DFT results

At the DFT-r2SCAN level, Ga2SeSTe in #9 (+3% shear strain between [010] and [001]) shows a theoretical band gap of 2.19 eV.
According to DFT-PBEsol, Zr6CrSb2 in P-62m (-0.5% uniaxial strain along [1-100]) has an average DOS within approximately ±0.2 eV of the Fermi level of 0.892 states/eV per atom, an elastic strain energy of 0.179 meV/atom and a uniaxial stress (tension positive) of -0.557 GPa.
At the DFT-HSE06 level, UV2 in #227 shows a lowest q = 0 optical phonon frequency ν_opt (minus sign if imaginary) of 97.32 cm^-1.
At the DFT-PBEsol level, ordered Ge0.9Sn0.1 in #82 shows a volume of 24.0 Å3/atom.